HSE06 run on monoclinic HfO2 (space group P21/c), interstitial Ru, charge +3, spin 1/2, about Ci symmetry, nucleus: Hf with 7 O at 2.03 to 2.22 Å, 3.83 Å from the atom with the most spin, mean of 2 alike (remark: hardly checked against measurements for such a metal; the isotropic part lacks core polarization) finished: Hf-177 isotropic HFCC = 7.19 MHz, axial part (A∥ − A_iso)/2 of the ¹⁷⁷Hf hyperfine tensor = 0.88 MHz